Simulation summary

| crystal | symmetry | system | theory | remark | ²⁹Si isotropic hyperfine coupling constant [MHz] | A_dip(²⁹Si) (A∥ = A_iso + 2A_dip) [MHz] |
|---|---|---|---|---|---|---|
| 4H-SiC | P63mc | Mg on Si's site next to Si on C's site, 4H polytype, charge +1, spin 1/2, on the hexagonal site of Si and the quasi-cubic site of C, about Cs symmetry, nucleus: Si with 3 C at 1.87 to 1.90 Å and 1 Si at 2.30 Å, 2.3 Å from the atom with the most spin | PBEsol on HSE06 geometries | this charge is never the stable one; the isotropic part lacks core polarization | 7.57 | 0.34 |
| diamond cubic Si | Fd-3m | Bi on Si's site, charge 0, spin 1/2, about Td symmetry, nucleus: Si with 4 Si at 2.36 Å, 6.8 Å from the atom with the most spin, mean of 4 alike | PBEsol on HSE06 geometries | the cell is far too small for this state; the isotropic part lacks core polarization | -8.14 | -0.10 |